Simulation summary

Task: estimate the r²SCAN result for Sc at the Σ5 (310)[001] symmetric tilt grain boundary in fcc Cu (substituting for Cu, 1.24 solute atoms per nm²).
Answer: shortest scandium-copper distance 2.71 Å, net atomic charge of the Sc solute from Bader analysis 1.63 e and normal expansion relative to the clean grain boundary 0.08 Å